First-principles data

Compound  Case  Method  Remark  Result
SiO2 model cluster Si(OH)F2-OSiH3 at the first transition state of its silicon–oxygen bond cleavage by HF in aqueous medium  2 further explicit waters, etchant at 1 mol/L, associative path; at this point: Si-F forms and H transfer  B3LYP-D4/C-PCM  -  Si–O_LG distance (LG: leaving group) 1.613 Å; magnitude of the imaginary vibrational frequency 229 1/cm; Si···F distance for the bond being formed 2.244 Å; angle of the bond being formed to the leaving-group bond 83 °
second transition state in the aqueous cleavage of the Si-O bond of SiF3-OAl(OH)3⁻ (a cluster model of a silicate of Al) by F⁻  3 further explicit waters, etchant at 1 mol/L, associative path; at this point: Si-O forms  B3LYP-D4/C-PCM  continuum solvation is poor at so high a charge  Si–O_LG distance (LG: leaving group) 1.657 Å; magnitude of the imaginary vibrational frequency 97 1/cm; Si···O distance for the bond being formed 2.611 Å; angle of the bond being formed to the leaving-group bond 80 °
the second intermediate in the aqueous cleavage of the Si-O bond of Si(OH)2F-OSi(OH)3 (a cluster model of SiO2) by HF  1 further explicit water, etchant at 1 mol/L, associative path; at this point: adduct  B3LYP-D4/C-PCM  -  Si–O_LG distance (LG: leaving group) 1.637 Å
the second transition state in the aqueous cleavage of the Si-O bond of Si(C6H5)(OH)2-OSiH3 (a cluster model of a low-k film or a silane's monolayer) by water  3 further explicit waters, in pure water, associative path; at this point: H transfer  B3LYP-D4/C-PCM  -  Si–O_LG distance (LG: leaving group) 1.782 Å; magnitude of the imaginary vibrational frequency 475 1/cm